DFT results

compound & space group & case & method & result \\
\hline
V5B6 & No. 65 & - & r²SCAN+rVV10 & elastic shear modulus 253 GPa; modulus of elasticity 589 GPa \\
Ta2Pt3S8 & No. 55 & - & r²SCAN+rVV10 & V/N 19.8 Å³ per atom \\
Ra8ZrTi7O24 & No. 107 & - & r2SCAN & V/N 14.0 Å³ per atom \\
Sr5Bi3 & No. 193 & (0001) face & r²SCAN+rVV10 & work function Φ 2.02 eV \\